First-principles data

Q: What does r²SCAN+rVV10 give for a surface N atom (bonded to 2 H and 2 Si; donating 2 H bonds to N; 1.4 Å below the adsorbate-free surface's top heavy atom) beside the adsorbed product of the step N-TaCl4* + NH3 → N-TaCl3(NH2)* + HCl (earlier: TaCl5 binds at N-H and loses Cl as HCl) on β-Si₃N₄(0001) (6.0 NH₂/nm², 6.0 NH/nm²) (0.67 nm⁻² coverage) (remark: the product may have lower forms)?
A: The shortest N–H bond is 1.05 angstrom, the max. N-H bond distance is 1.06 angstrom, the shortest N–Si bond is 1.80 angstrom, the max. N-Si bond distance is 1.82 angstrom and the shortest donated H-bond distance d(H···N) is 1.75 angstrom.